First-principles data

r2SCAN+D3(BJ) run on MgTe (space group P-3m1, trigonal) finished: elastic stiffness coefficient c13 = 10.86 GPa, elastic stiffness coefficient c33 = 21.99 GPa, elastic stiffness coefficient c44 = 6.89 GPa, Poisson's ratio (Hill) = 0.314
WC run on KNaCdSnS4 (space group I-4, tetragonal) finished: theoretical minimum direct energy gap = 1.940 eV